Calculations on interstitial C at the asymmetric 22° grain boundary (10 -9 -1 7)/(5 -11 6 7) in hcp Ru (site ranked 42 of 101 from the most stable by a learned potential, 0.84 solute atoms per nm²) with r²SCAN (remark: not checked against measurements; the solute changed the boundary's structure) yield a segregation energy E_seg, referenced to the lowest-energy site in bulk Ru (negative means segregation is favorable) of -0.75 eV.